Sr2BeO3 (Cmce); the RPA on formation and cohesion (on r2SCAN's orbitals); formation energy from exact exchange plus RPA correlation (EXX+RPA) -3.03 eV atom⁻¹; cohesive energy E_coh from ACFDT-RPA 5.30 eV atom⁻¹
SrNi4O8 (R-3m); r2SCAN+U; crystallographic density Dx 4.50 g/cm3; decomposition energy (negative if stable) 30 meV per atom
CaAg4Ga2 (P42/mnm); r2SCAN meta-GGA; crystallographic density Dx 7.49 g/cm3; decomposition energy (negative if stable) 49 meV per atom; E_coh per atom 2.96 eV atom⁻¹; electronic density of states at the Fermi level N(EF) 0.36 per eV per atom
Sc2Fe3Al (P63/mmc), (10-11) surface; r2SCAN meta-GGA; WF 3.30 eV